{"formula": "Zn2Hg4TeSSe4", "sg": "Cm", "case": "1 + 1 superlattice", "xc": "MACE-MPA-0 (machine-learned potential)", "Voigt–Reuss–Hill shear modulus [GPa]": 15.04, "Hill-averaged Young's modulus [GPa]": 40.44, "highest Gamma-point phonon wavenumber of the calculated cell [cm^-1]": 251.4, "polycrystalline Poisson's ratio ν (Hill average)": 0.344, "longitudinal acoustic velocity (polycrystalline average) [km s⁻¹]": 3.050, "speed of sound (shear waves, polycrystal) [km s⁻¹]": 1.485}
{"formula": "cubic Pt₂In₃Ga", "sg": "Pn3̄m, No. 224", "xc": "r²SCAN", "remark": "doubtful", "DOS within ~0.4 eV of EF [states/eV per atom]": 0.332}